Relaxed structures from a DFT study of interstitial Ni at the Ga core of the Lomer edge dislocation in GaAs (F-43m)

They can include metastable forms and reference structures, such as a clean host or a free molecule. Learned potentials proposed many of the starting structures, and made any amorphous part.

The defect in the dipole's cell (As280Ga280Ni, charge +2, net moment 1.8 μB), relaxed in r2SCAN:
561
Lattice="19.9079 -20.1493 -2.0116 19.9108 20.1493 1.9971 0 0 16.0337" pbc="T T T"
Ga 5.448 -0.873 -0.067
Ga 19.907 -18.008 -0.013
As 21.982 -16.555 -0.014
As 18.047 -16.504 -0.011
Ga 24.435 -12.283 -0.008
Ga 20.44 -12.245 -0.01
Ga 16.548 -12.135 -0.009
Ga 12.635 -11.971 -0.009
As 26.519 -10.896 -0.005
As 22.456 -10.813 -0.009
As 10.62 -10.664 -0.01
As 14.641 -10.669 -0.01
As 18.533 -10.746 -0.008
Ga 8.627 -6.672 -0.012
Ga 12.599 -6.666 -0.009
Ga 16.501 -6.552 -0.006
Ga 20.379 -6.476 -0.007
Ga 24.388 -6.474 -0.007
Ga 28.473 -6.386 -0.006
Ga 32.578 -6.387 -0.007
As 10.614 -5.354 -0.009
As 6.721 -5.224 -0.017
As 14.502 -5.208 -0.002
As 18.365 -5.034 -0.006
As 22.329 -5.029 -0.006
As 26.364 -4.98 -0.007
As 34.684 -4.982 -0.01
As 30.525 -4.861 -0.008
Ga 9.376 -1.22 -0.009
Ga 11.819 -1.197 -0.002
Ga 1.491 -0.756 -0.01
Ga 15.696 -0.82 -0.004
Ga 19.712 -0.745 -0.005
Ga 23.745 -0.701 -0.007
Ga 37.297 -0.704 -0.016
Ga 27.829 -0.622 -0.009
Ga 33.221 -0.623 -0.012
Ga 7.752 1.765 1.899
As 19.527 -19.404 1.995
Ga 18.287 -15.092 1.994
Ga 22.251 -15.139 1.994
As 20.325 -13.667 1.995
As 24.348 -13.739 1.995
As 16.476 -13.51 1.996
Ga 18.536 -9.353 1.996
Ga 22.462 -9.367 1.996
Ga 26.508 -9.402 1.998
Ga 10.618 -9.325 1.995
Ga 14.633 -9.325 1.995
As 8.609 -8.009 1.995
As 12.628 -8.008 1.995
As 16.582 -7.922 1.996
As 20.478 -7.898 1.997
As 24.473 -7.935 1.997
As 28.516 -7.884 1.999
Ga 10.599 -4.027 1.995
Ga 6.827 -3.875 1.991
Ga 14.382 -3.846 2.002
Ga 18.171 -3.625 1.998
Ga 22.145 -3.6 1.998
Ga 26.232 -3.525 1.997
Ga 34.816 -3.527 1.994
Ga 30.525 -3.367 1.996
As 8.772 -2.509 1.984
As 12.42 -2.498 1.99
As 5.075 -2.257 1.951
As 16.122 -2.21 2.003
As 20.062 -2.149 2
As 24.071 -2.119 1.997
As 36.972 -2.122 1.989
As 28.23 -2.025 1.996
As 32.819 -2.026 1.993
Ga 13.188 1.938 2.023
Ga 3.952 2.087 1.984
Ga 17.237 2.096 2.005
Ga 21.221 2.143 1.999
Ga 25.146 2.205 1.997
Ga 35.905 2.207 1.988
Ga 28.798 2.684 1.992
Ga 32.257 2.685 1.99
As 6.094 3.501 1.996
As 15.092 3.485 2.014
As 19.141 3.587 2.004
As 23.091 3.64 1.998
As 26.779 3.939 1.992
As 34.275 3.941 1.989
As 30.527 4.284 1.99
Ga 8.608 7.705 2.013
Ga 12.642 7.715 2.013
Ga 16.716 7.862 2.006
Ga 20.707 7.899 2
Ga 24.6 8.012 1.993
Ga 28.515 8.177 1.99
As 10.621 9.23 2.01
As 14.636 9.258 2.007
As 18.692 9.332 2.002
As 22.614 9.399 1.994
As 26.509 9.479 1.99
Ga 24.633 13.584 1.989
Ga 16.752 13.672 2.001
Ga 20.752 13.659 1.992
As 18.808 15.114 1.996
As 22.764 15.094 1.98
As 10.862 3.093 2.111
Ni 9.715 1.265 3.055
Ga 19.939 -18.004 3.999
As 22.036 -16.564 3.996
As 18.068 -16.507 3.998
Ga 24.435 -12.283 4
Ga 20.441 -12.244 3.999
Ga 16.549 -12.135 4
Ga 12.636 -11.972 4
As 26.52 -10.895 4.001
As 22.457 -10.812 3.999
As 10.62 -10.665 4
As 14.641 -10.669 3.999
As 18.533 -10.746 4
Ga 8.627 -6.671 3.999
Ga 12.6 -6.668 3.997
Ga 16.505 -6.554 4
Ga 20.38 -6.476 4.001
Ga 24.389 -6.474 4.001
Ga 28.474 -6.386 4.003
Ga 32.578 -6.386 4.003
As 10.615 -5.354 3.999
As 6.721 -5.221 3.998
As 14.505 -5.212 4
As 18.367 -5.034 4.003
As 22.33 -5.03 4.002
As 26.365 -4.98 4.001
As 34.685 -4.982 3.999
As 30.526 -4.861 4.001
Ga 9.375 -1.216 3.96
Ga 11.868 -1.195 3.979
Ga 5.394 -0.921 3.976
Ga 1.496 -0.757 4.004
Ga 15.717 -0.83 4.015
Ga 19.717 -0.746 4.006
Ga 23.747 -0.702 4.002
Ga 37.301 -0.705 3.994
Ga 27.831 -0.623 4
Ga 33.223 -0.623 3.997
As 13.546 0.538 4.022
As 3.63 0.7 4.004
As 17.588 0.693 4.012
As 21.609 0.744 4.005
As 25.637 0.818 4.001
As 35.416 0.82 3.994
As 29.286 1.347 3.996
As 31.771 1.348 3.995
Ga 6.41 4.915 4.023
Ga 14.867 4.915 4.024
Ga 18.904 5.006 4.009
Ga 22.864 5.054 4.002
Ga 26.688 5.31 3.997
Ga 34.374 5.311 3.994
Ga 30.531 5.582 3.995
As 8.61 6.187 4.009
As 12.7 6.239 4.038
As 16.82 6.416 4.016
As 20.829 6.478 4.006
As 24.676 6.637 3.998
As 28.523 6.845 3.995
As 32.539 6.845 3.993
Ga 10.62 10.739 4.013
Ga 14.641 10.75 4.012
Ga 18.682 10.775 4.006
Ga 22.607 10.789 3.999
Ga 26.513 10.822 3.995
As 16.674 12.214 4.007
As 20.663 12.243 4
As 24.561 12.22 3.995
As 12.63 12.266 4.01
Ga 18.985 16.542 4.001
Ga 22.931 16.492 3.987
As 21.064 17.991 3.995
As 7.647 0.528 4.089
Ga 10.705 4.661 4.061
As 19.543 -19.403 6.003
Ga 18.29 -15.092 6.003
Ga 22.254 -15.138 6.002
As 20.326 -13.668 6.002
As 24.344 -13.737 6.003
As 16.477 -13.511 6.004
Ga 18.536 -9.353 6.004
Ga 22.462 -9.367 6.004
Ga 26.508 -9.402 6.006
Ga 10.618 -9.324 6.003
Ga 14.632 -9.324 6.002
As 8.61 -8.008 6.004
As 12.628 -8.006 6.003
As 16.582 -7.922 6.004
As 20.478 -7.898 6.005
As 24.473 -7.935 6.005
As 28.516 -7.883 6.008
Ga 10.616 -4.016 5.994
Ga 6.855 -3.838 5.982
Ga 14.383 -3.841 5.993
Ga 18.177 -3.629 6.01
Ga 22.147 -3.601 6.007
Ga 26.233 -3.525 6.006
Ga 34.819 -3.527 6.004
Ga 30.527 -3.368 6.006
As 8.81 -2.468 5.992
As 12.428 -2.48 5.997
As 5.094 -2.232 6.024
As 16.128 -2.213 6.018
As 20.065 -2.15 6.01
As 24.072 -2.12 6.007
As 36.978 -2.121 6
As 28.231 -2.025 6.005
As 32.822 -2.026 6.002
Ga 13.083 1.907 6.032
Ga 4.042 2.097 6.016
Ga 17.2 2.094 6.016
Ga 21.208 2.143 6.008
Ga 25.142 2.205 6.005
Ga 35.918 2.207 5.997
Ga 28.798 2.684 6.001
Ga 32.262 2.685 5.999
As 10.644 3.104 6.036
As 6.233 3.472 6.016
As 15.017 3.466 6.024
As 19.116 3.582 6.014
As 23.082 3.639 6.007
As 26.777 3.938 6.001
As 34.283 3.939 5.998
As 30.53 4.283 5.999
Ga 8.611 7.707 6.014
Ga 12.654 7.735 6.037
Ga 16.719 7.866 6.02
Ga 20.708 7.899 6.01
Ga 24.6 8.011 6.003
Ga 28.515 8.176 5.999
As 10.623 9.235 6.019
As 14.644 9.27 6.025
As 18.695 9.335 6.014
As 22.615 9.399 6.005
As 26.509 9.478 6
Ga 24.633 13.585 6.001
Ga 16.753 13.672 6.012
Ga 20.754 13.662 6.005
As 18.81 15.115 6.007
As 22.767 15.099 6
Ga 8.201 1.958 6.059
Ga 19.94 -18.002 8.007
As 22.035 -16.562 8.005
As 18.068 -16.507 8.006
Ga 24.431 -12.282 8.008
Ga 20.44 -12.244 8.006
Ga 16.548 -12.134 8.007
Ga 12.635 -11.972 8.008
As 26.514 -10.891 8.012
As 22.454 -10.811 8.007
As 10.62 -10.664 8.008
As 14.64 -10.668 8.007
As 18.532 -10.745 8.008
Ga 8.631 -6.662 8.004
Ga 12.599 -6.66 8.003
Ga 16.5 -6.55 8.004
Ga 20.381 -6.477 8.01
Ga 24.39 -6.476 8.011
Ga 28.474 -6.387 8.013
Ga 32.578 -6.387 8.013
As 10.617 -5.343 8.001
As 6.735 -5.201 7.992
As 14.503 -5.203 8.002
As 18.367 -5.036 8.013
As 22.331 -5.031 8.011
As 26.365 -4.98 8.011
As 34.687 -4.982 8.009
As 30.526 -4.861 8.011
Ga 9.408 -1.207 8.018
Ga 11.839 -1.221 8.019
Ga 5.539 -0.808 8.011
Ga 15.697 -0.821 8.022
Ga 1.521 -0.746 8.014
Ga 19.711 -0.745 8.014
Ga 23.744 -0.701 8.01
Ga 37.311 -0.701 8.002
Ga 27.83 -0.622 8.008
Ga 33.226 -0.622 8.005
As 7.745 0.541 8.024
As 13.504 0.528 8.033
As 3.661 0.697 8.015
As 17.575 0.693 8.02
As 21.603 0.745 8.013
As 25.635 0.818 8.01
As 35.423 0.82 8.002
As 29.287 1.347 8.005
As 31.773 1.349 8.004
Ga 10.626 4.638 8.048
Ga 6.403 4.92 8.024
Ga 14.839 4.91 8.028
Ga 18.892 5.005 8.018
Ga 22.859 5.053 8.011
Ga 26.686 5.309 8.005
Ga 34.375 5.311 8.002
Ga 30.531 5.582 8.003
As 8.587 6.207 8.024
As 12.661 6.211 8.03
As 16.803 6.407 8.022
As 20.822 6.475 8.014
As 24.673 6.635 8.007
As 28.522 6.843 8.003
As 32.539 6.844 8.001
Ga 10.619 10.741 8.023
Ga 14.644 10.755 8.027
Ga 18.683 10.777 8.018
Ga 22.608 10.79 8.009
Ga 26.514 10.822 8.004
As 16.677 12.216 8.019
As 20.665 12.244 8.011
As 24.563 12.22 8.004
As 12.63 12.266 8.021
Ga 18.992 16.544 8.011
Ga 22.948 16.503 8.007
As 21.074 17.995 8.009
As 19.539 -19.404 10.01
Ga 18.287 -15.091 10.01
Ga 22.249 -15.136 10.008
As 20.322 -13.666 10.01
As 24.339 -13.735 10.011
As 16.475 -13.51 10.012
Ga 22.46 -9.366 10.012
Ga 26.508 -9.404 10.019
Ga 10.619 -9.32 10.009
Ga 14.631 -9.321 10.009
Ga 18.532 -9.35 10.011
As 8.611 -8.003 10.008
As 12.627 -8.001 10.008
As 16.578 -7.917 10.011
As 20.477 -7.897 10.014
As 24.472 -7.936 10.016
As 28.516 -7.885 10.018
Ga 10.609 -4.021 10.011
Ga 6.839 -3.856 10.006
Ga 14.389 -3.855 10.014
Ga 18.174 -3.625 10.017
Ga 22.146 -3.6 10.015
Ga 26.232 -3.525 10.014
Ga 34.82 -3.525 10.011
Ga 30.527 -3.367 10.014
As 8.787 -2.504 10.005
As 12.44 -2.506 10.019
As 5.108 -2.216 10.002
As 16.123 -2.213 10.023
As 20.063 -2.149 10.018
As 24.071 -2.119 10.015
As 36.981 -2.12 10.007
As 28.23 -2.025 10.013
As 32.823 -2.025 10.01
Ga 8.184 1.924 10.024
Ga 13.056 1.912 10.034
Ga 4.044 2.104 10.018
Ga 17.189 2.096 10.023
Ga 21.203 2.144 10.017
Ga 25.139 2.205 10.014
Ga 35.919 2.208 10.005
Ga 28.797 2.684 10.008
Ga 32.262 2.685 10.008
As 10.62 3.1 10.042
As 6.235 3.469 10.02
As 15.002 3.463 10.03
As 19.108 3.581 10.022
As 23.078 3.638 10.016
As 26.776 3.937 10.009
As 34.283 3.939 10.006
As 30.529 4.283 10.008
Ga 8.604 7.715 10.029
Ga 12.635 7.712 10.037
Ga 16.71 7.86 10.025
Ga 20.704 7.898 10.018
Ga 24.599 8.011 10.01
Ga 28.515 8.177 10.007
As 10.619 9.234 10.028
As 14.631 9.257 10.028
As 18.688 9.329 10.02
As 22.612 9.397 10.012
As 26.509 9.478 10.008
Ga 24.647 13.598 9.999
Ga 16.756 13.674 10.023
Ga 20.76 13.666 10.014
As 18.814 15.117 10.017
As 22.775 15.103 10.012
Ga 19.931 -18.005 12.013
As 22.024 -16.562 12.01
As 18.062 -16.507 12.014
Ga 24.428 -12.279 12.013
Ga 20.436 -12.242 12.013
Ga 16.546 -12.132 12.015
Ga 12.634 -11.97 12.015
As 26.518 -10.899 12.025
As 22.452 -10.81 12.015
As 10.62 -10.662 12.014
As 14.639 -10.666 12.014
As 18.529 -10.742 12.015
Ga 8.63 -6.666 12.014
Ga 12.6 -6.664 12.015
Ga 16.502 -6.553 12.019
Ga 20.38 -6.476 12.018
Ga 24.389 -6.474 12.019
Ga 28.473 -6.386 12.02
Ga 32.578 -6.387 12.019
As 10.618 -5.35 12.017
As 6.723 -5.219 12.009
As 14.506 -5.209 12.023
As 18.366 -5.035 12.02
As 22.33 -5.03 12.019
As 26.365 -4.98 12.018
As 34.685 -4.982 12.015
As 30.526 -4.861 12.018
Ga 9.393 -1.23 12.014
Ga 11.828 -1.23 12.022
Ga 5.529 -0.823 12.002
Ga 15.69 -0.822 12.025
Ga 1.518 -0.747 12.02
Ga 19.707 -0.745 12.021
Ga 23.742 -0.701 12.019
Ga 37.308 -0.701 12.01
Ga 27.829 -0.622 12.017
Ga 33.225 -0.622 12.013
As 7.733 0.523 12.004
As 13.494 0.523 12.032
As 3.657 0.693 12.015
As 17.57 0.693 12.026
As 21.6 0.745 12.021
As 25.633 0.818 12.018
As 35.421 0.82 12.009
As 29.286 1.347 12.013
As 31.771 1.349 12.012
Ga 10.614 4.627 12.048
Ga 6.395 4.918 12.019
Ga 14.835 4.906 12.033
Ga 18.889 5.005 12.025
Ga 22.857 5.053 12.019
Ga 26.685 5.309 12.013
Ga 34.373 5.312 12.01
Ga 30.53 5.582 12.011
As 8.581 6.203 12.033
As 12.652 6.2 12.04
As 16.799 6.405 12.029
As 20.82 6.475 12.022
As 24.671 6.635 12.015
As 28.521 6.844 12.011
As 32.538 6.845 12.009
Ga 10.618 10.735 12.034
Ga 14.637 10.745 12.032
Ga 18.681 10.775 12.021
Ga 22.612 10.794 12.012
Ga 26.516 10.825 12.01
As 16.672 12.211 12.025
As 20.663 12.241 12.014
As 24.567 12.227 12.004
As 12.628 12.263 12.029
Ga 18.997 16.548 12.019
Ga 22.964 16.522 12.008
As 21.079 17.999 12.014
As 19.52 -19.406 14.016
Ga 18.283 -15.091 14.018
Ga 22.241 -15.138 14.013
As 20.318 -13.664 14.017
As 24.332 -13.733 14.017
As 16.473 -13.509 14.019
Ga 18.534 -9.352 14.022
Ga 22.461 -9.367 14.021
Ga 26.507 -9.402 14.025
Ga 10.619 -9.323 14.019
Ga 14.632 -9.323 14.02
As 8.61 -8.008 14.017
As 12.628 -8.004 14.02
As 16.58 -7.921 14.024
As 20.478 -7.898 14.023
As 24.472 -7.935 14.023
As 28.516 -7.885 14.025
Ga 10.606 -4.021 14.021
Ga 6.834 -3.861 14.015
Ga 14.38 -3.846 14.027
Ga 18.172 -3.625 14.024
Ga 22.145 -3.6 14.023
Ga 26.232 -3.525 14.022
Ga 34.816 -3.527 14.018
Ga 30.526 -3.367 14.021
As 8.782 -2.508 14.018
As 12.429 -2.494 14.037
As 5.075 -2.251 13.977
As 16.121 -2.211 14.029
As 20.062 -2.149 14.025
As 24.071 -2.119 14.023
As 36.973 -2.122 14.013
As 28.23 -2.025 14.021
As 32.819 -2.025 14.018
Ga 8.144 1.915 13.992
Ga 13.067 1.898 14.039
Ga 4.022 2.095 14.017
Ga 17.193 2.094 14.03
Ga 21.204 2.143 14.025
Ga 25.139 2.206 14.022
Ga 35.914 2.207 14.013
Ga 28.796 2.685 14.017
Ga 32.26 2.685 14.016
As 10.609 3.068 14.042
As 6.212 3.466 14.017
As 15.005 3.46 14.036
As 19.11 3.581 14.029
As 23.079 3.638 14.024
As 26.775 3.938 14.018
As 34.28 3.94 14.014
As 30.527 4.283 14.016
Ga 8.606 7.697 14.044
Ga 12.633 7.701 14.047
Ga 16.713 7.862 14.03
Ga 20.706 7.9 14.023
Ga 24.6 8.013 14.017
Ga 28.515 8.179 14.014
As 10.618 9.226 14.04
As 14.628 9.251 14.037
As 18.69 9.331 14.025
As 22.615 9.4 14.017
As 26.509 9.48 14.014
Ga 24.637 13.588 14.012
Ga 16.754 13.673 14.026
Ga 20.756 13.663 14.015
As 18.81 15.115 14.02
As 22.768 15.098 14.003
As 7.62 0.444 15.921
As 3.617 0.683 16.015
As 17.579 0.691 16.033
As 21.605 0.743 16.028
As 25.635 0.818 16.026
As 35.412 0.82 16.017
As 29.284 1.347 16.021
As 31.769 1.348 16.02
Ga 10.63 4.577 16.049
Ga 6.383 4.918 16.007
Ga 14.852 4.907 16.036
Ga 18.898 5.006 16.031
Ga 22.861 5.054 16.027
Ga 26.687 5.31 16.021
Ga 34.371 5.312 16.018
Ga 30.53 5.583 16.019
As 16.809 6.411 16.034
As 20.825 6.478 16.028
As 24.674 6.638 16.022
As 28.522 6.846 16.019
As 32.537 6.847 16.017
Ga 10.619 10.737 16.039
Ga 14.64 10.748 16.036
Ga 18.681 10.775 16.029
Ga 22.608 10.79 16.022
Ga 26.513 10.822 16.018
As 16.673 12.213 16.031
As 20.663 12.242 16.021
As 24.562 12.22 16.017
As 12.629 12.264 16.036
Ga 18.987 16.544 16.024
Ga 22.939 16.499 16.004
As 21.066 17.991 16.016
As 13.514 0.531 16.05
As 8.588 6.174 16.056
As 12.656 6.184 16.056
